First-principles data

| Crystal | Space group | Case | Method | Remark | Result |
|---|---|---|---|---|---|
| Fe5Co2Pt | I-4m2 | - | PBEsol+DMFT | doubtful: the cells may differ in a second way, such as a distortion that only some of them made, so their differences needn't come from the stated change | largest persistent d-electron local moment in the paramagnet 2.274 μ_B; largest instantaneous d-electron local moment 2.614 μ_B |
| LaRu12B6 | #166 | - | MACE-MPA-0 (machine-learned potential) | - | formation enthalpy -0.20 eV per atom |
| CH3N3O2S | #2 | at 0.5 GPa | optB86b-vdW | - | calculated band-gap energy 4.08 eV |
| MoPt2-type VNi2 | - | +1.5% shear strain between [010] and [100] | DFT-r2SCAN | - | average nearest-neighbor distance 2.483 angstrom; shortest center-to-vertex distance in the V coordination polyhedron 2.495 angstrom; maximum first-shell V–neighbour separation r_max 2.521 angstrom |